K3BO3 (space group P6_3/m) | DFT (LDA) | ΔH_f -2.12 eV atom⁻¹